Computed values

low-density a-InGaZnO₄ (ρ = 5.24 g/cm³), Ga atom (bonded to 4 O; 3.63 Å from the defect) at interstitial H (charge -1; as a hydroxyl; nearest metals In at 2.5 Å, In at 2.7 Å, Zn at 2.8 Å, In at 2.8 Å and In at 3.1 Å) | r2SCAN meta-GGA (remark: such values missed their lab check; a learned potential made the glass; metals trap two of the electrons, and in HSE06 such forms are almost never as stable as charge +1; includes a lasting rearrangement of the glass) | ⁷¹Ga C_Q 17.5 MHz | quadrupolar asymmetry parameter ηQ 0.43